Calculated properties

SrMgAg in Pnma, (100) face, film 7.7 angstroms in thickness by r2SCAN (remark: doubtful) → DOS near E$_{F}$ (about ±0.2 eV) 0.604 states/eV per atom
TaZn$_{3}$ in P6$_{3}$/mmc, (0001) face, film 6.7 angstroms in thickness by r2SCAN → DOS near E$_{F}$ (about ±0.2 eV) 0.879 states/eV per atom